{"formula": "Ca2ScGaS5", "sg": "Cmc21", "xc": "DFT-r2SCAN", "maximum Pockels coefficient r_max [pm/V]": 1.34, "maximum electro-optic figure of merit n³r [pm/V]": 18.0, "maximum n³r/ε with ε along the applied field [pm/V]": 1.13}
{"formula": "triclinic BaAu₂SiSe₃S", "sg": "P1", "xc": "r2SCAN and r2SCAN+rVV10", "maximum Pockels coefficient r_max [pm/V]": 6.92, "maximum electro-optic figure of merit n³r [pm/V]": 111, "maximum n³r/ε with ε along the applied field [pm/V]": 7.97}
{"formula": "orthorhombic SrAl₄S₇", "sg": "Pmn2₁", "xc": "DFT-r2SCAN", "maximum Pockels coefficient r_max [pm/V]": 3.74, "maximum electro-optic figure of merit n³r [pm/V]": 33.6, "maximum n³r/ε with ε along the applied field [pm/V]": 3.02}
{"formula": "Mg3CdO4", "sg": "Pmn21", "xc": "DFT-r2SCAN", "maximum Pockels coefficient r_max [pm/V]": 3.53, "maximum electro-optic figure of merit n³r [pm/V]": 21.7, "maximum n³r/ε with ε along the applied field [pm/V]": 2.88}
{"formula": "La2Mo3O12", "sg": "P-421m", "xc": "DFT-r2SCAN", "maximum Pockels coefficient r_max [pm/V]": 3.86, "maximum electro-optic figure of merit n³r [pm/V]": 21.8, "maximum n³r/ε with ε along the applied field [pm/V]": 2.41}
{"formula": "CaLaAlO4", "sg": "I4mm", "xc": "DFT-r2SCAN", "maximum Pockels coefficient r_max [pm/V]": 2.53, "maximum electro-optic figure of merit n³r [pm/V]": 20.5, "maximum n³r/ε with ε along the applied field [pm/V]": 1.10}
{"formula": "orthorhombic BaGeSe₂", "sg": "Pmc2₁", "xc": "r2SCAN and r2SCAN+rVV10", "maximum Pockels coefficient r_max [pm/V]": 5.61, "maximum electro-optic figure of merit n³r [pm/V]": 150, "maximum n³r/ε with ε along the applied field [pm/V]": 7.63}
{"formula": "tetragonal Ag₂BeSiS₄", "sg": "I4̄", "xc": "DFT-r2SCAN", "maximum Pockels coefficient r_max [pm/V]": 2.44, "maximum electro-optic figure of merit n³r [pm/V]": 34.4, "maximum n³r/ε with ε along the applied field [pm/V]": 4.10}
{"formula": "beta-LiGaO₂", "xc": "DFT-r2SCAN", "maximum Pockels coefficient r_max [pm/V]": 1.61, "maximum electro-optic figure of merit n³r [pm/V]": 8.97, "maximum n³r/ε with ε along the applied field [pm/V]": 1.26}
{"formula": "hexagonal AgCuSc₂O₄", "sg": "P6̄m2", "xc": "DFT-r2SCAN", "maximum Pockels coefficient r_max [pm/V]": 0.18, "maximum electro-optic figure of merit n³r [pm/V]": 2.46, "maximum n³r/ε with ε along the applied field [pm/V]": 0.17}
{"formula": "SnSbBS4", "sg": "P21", "xc": "r2SCAN and r2SCAN+rVV10", "maximum Pockels coefficient r_max [pm/V]": 11.2, "maximum electro-optic figure of merit n³r [pm/V]": 180, "maximum n³r/ε with ε along the applied field [pm/V]": 6.12}
{"formula": "BeZnSi2P4", "sg": "I-4", "xc": "DFT-r2SCAN", "maximum Pockels coefficient r_max [pm/V]": 1.72, "maximum electro-optic figure of merit n³r [pm/V]": 47.5, "maximum n³r/ε with ε along the applied field [pm/V]": 4.49}
{"formula": "orthorhombic CaB₅O₇F₃", "sg": "Cmc2₁", "xc": "DFT-r2SCAN", "maximum Pockels coefficient r_max [pm/V]": 1.47, "maximum electro-optic figure of merit n³r [pm/V]": 5.61, "maximum n³r/ε with ε along the applied field [pm/V]": 0.94}
{"formula": "tetragonal BaTe₃", "sg": "P4̄2₁m", "xc": "r2SCAN and r2SCAN+rVV10", "maximum Pockels coefficient r_max [pm/V]": 6.02, "maximum electro-optic figure of merit n³r [pm/V]": 207, "maximum n³r/ε with ε along the applied field [pm/V]": 8.49}
{"formula": "monoclinic ordered Mg₀.₅Cd₀.₅Te₀.₅Se₀.₅", "sg": "Cc", "xc": "r2SCAN and r2SCAN+rVV10", "maximum Pockels coefficient r_max [pm/V]": 3.43, "maximum electro-optic figure of merit n³r [pm/V]": 46.1, "maximum n³r/ε with ε along the applied field [pm/V]": 5.43}
{"formula": "orthorhombic Sr₂MgZrS₅", "sg": "Cmc2₁", "xc": "DFT-r2SCAN", "maximum Pockels coefficient r_max [pm/V]": 4.93, "maximum electro-optic figure of merit n³r [pm/V]": 62.8, "maximum n³r/ε with ε along the applied field [pm/V]": 2.15}
{"formula": "tetragonal Cu₂InBS₄", "sg": "I4̄", "xc": "DFT-r2SCAN", "maximum Pockels coefficient r_max [pm/V]": 3.91, "maximum electro-optic figure of merit n³r [pm/V]": 84.0, "maximum n³r/ε with ε along the applied field [pm/V]": 8.18}
{"formula": "γ-SnF2", "sg": "P41212", "xc": "DFT-r2SCAN", "maximum Pockels coefficient r_max [pm/V]": 0.82, "maximum electro-optic figure of merit n³r [pm/V]": 4.80, "maximum n³r/ε with ε along the applied field [pm/V]": 0.38}
{"formula": "monoclinic Ag₂HgSiSe₃S", "sg": "Cm", "xc": "r2SCAN and r2SCAN+rVV10", "maximum Pockels coefficient r_max [pm/V]": 19.5, "maximum electro-optic figure of merit n³r [pm/V]": 403, "maximum n³r/ε with ε along the applied field [pm/V]": 32.3}
{"formula": "orthorhombic BaZn₂Si₂O₇", "sg": "Cmcm", "xc": "DFT-r2SCAN", "maximum Pockels coefficient r_max [pm/V]": 0.00, "maximum electro-optic figure of merit n³r [pm/V]": 0.00, "maximum n³r/ε with ε along the applied field [pm/V]": 0.00}
{"formula": "AlGeP", "sg": "P3m1", "xc": "DFT-r2SCAN", "maximum Pockels coefficient r_max [pm/V]": 0.88, "maximum electro-optic figure of merit n³r [pm/V]": 25.5, "maximum n³r/ε with ε along the applied field [pm/V]": 2.26}
{"formula": "orthorhombic Ag₂GeS₃", "sg": "Cmc2₁", "xc": "DFT-r2SCAN", "maximum Pockels coefficient r_max [pm/V]": 4.89, "maximum electro-optic figure of merit n³r [pm/V]": 97.5, "maximum n³r/ε with ε along the applied field [pm/V]": 9.81}
{"formula": "hexagonal BaO", "sg": "P6₃/mmc", "xc": "r2SCAN+rVV10", "maximum Pockels coefficient r_max [pm/V]": 0.00, "maximum electro-optic figure of merit n³r [pm/V]": 0.00, "maximum n³r/ε with ε along the applied field [pm/V]": 0.00}
{"formula": "tetragonal Al₂GeSe", "sg": "I4̄2d", "xc": "DFT-r2SCAN", "maximum Pockels coefficient r_max [pm/V]": 2.48, "maximum electro-optic figure of merit n³r [pm/V]": 69.3, "maximum n³r/ε with ε along the applied field [pm/V]": 5.67}
{"formula": "monoclinic TeS₂", "sg": "C2", "xc": "r2SCAN and r2SCAN+rVV10", "maximum Pockels coefficient r_max [pm/V]": 21.9, "maximum electro-optic figure of merit n³r [pm/V]": 560, "maximum n³r/ε with ε along the applied field [pm/V]": 45.7}
{"formula": "hexagonal Li₈GeO₆", "sg": "P6₃cm", "xc": "DFT-r2SCAN", "maximum Pockels coefficient r_max [pm/V]": 1.09, "maximum electro-optic figure of merit n³r [pm/V]": 5.00, "maximum n³r/ε with ε along the applied field [pm/V]": 0.71}
{"formula": "orthorhombic Ca₂ZnMoN₄", "sg": "Pmn2₁", "xc": "DFT-r2SCAN", "maximum Pockels coefficient r_max [pm/V]": 1.89, "maximum electro-optic figure of merit n³r [pm/V]": 25.2, "maximum n³r/ε with ε along the applied field [pm/V]": 1.95}
{"formula": "orthorhombic BiAlO₃", "sg": "Pmc2₁", "xc": "DFT-r2SCAN", "maximum Pockels coefficient r_max [pm/V]": 11.5, "maximum electro-optic figure of merit n³r [pm/V]": 132, "maximum n³r/ε with ε along the applied field [pm/V]": 5.50}
{"formula": "trigonal BaSiTeO₆", "sg": "P312", "xc": "DFT-r2SCAN", "maximum Pockels coefficient r_max [pm/V]": 1.48, "maximum electro-optic figure of merit n³r [pm/V]": 8.79, "maximum n³r/ε with ε along the applied field [pm/V]": 0.86}
{"formula": "trigonal ZnS", "sg": "P3m1", "xc": "DFT-r2SCAN", "maximum Pockels coefficient r_max [pm/V]": 2.07, "maximum electro-optic figure of merit n³r [pm/V]": 26.2, "maximum n³r/ε with ε along the applied field [pm/V]": 3.06}
{"formula": "Zn2NF", "sg": "Pna21", "xc": "DFT-r2SCAN", "maximum Pockels coefficient r_max [pm/V]": 1.56, "maximum electro-optic figure of merit n³r [pm/V]": 9.93, "maximum n³r/ε with ε along the applied field [pm/V]": 1.14}
{"formula": "tetragonal YAgCr₂O₈", "sg": "I4̄", "xc": "DFT-r2SCAN", "maximum Pockels coefficient r_max [pm/V]": 3.21, "maximum electro-optic figure of merit n³r [pm/V]": 43.0, "maximum n³r/ε with ε along the applied field [pm/V]": 2.84}